{"formula": "CaAg2Zn2", "sg": "I4/mmm", "xc": "r2SCAN", "R(450 nm) [%]": 81, "R(550 nm) [%]": 84, "R(633 nm) [%]": 86, "R(650 nm) [%]": 86}
{"formula": "tetragonal Hf5MnRh4 intermetallic", "sg": "P4/mmm, No. 123", "xc": "r2SCAN", "R(450 nm) [%]": 43, "R(550 nm) [%]": 43, "R(633 nm) [%]": 50, "R(650 nm) [%]": 52}
{"formula": "orthorhombic LaMg2Cu intermetallic", "sg": "Cmcm, No. 63", "xc": "r2SCAN", "R(450 nm) [%]": 67, "R(550 nm) [%]": 69, "R(633 nm) [%]": 68, "R(650 nm) [%]": 68}
{"formula": "monoclinic SrLaPdGe2 (strontium lanthanum palladium germanide)", "sg": "C2/m, No. 12", "xc": "r2SCAN", "R(450 nm) [%]": 40, "R(550 nm) [%]": 42, "R(633 nm) [%]": 45, "R(650 nm) [%]": 45}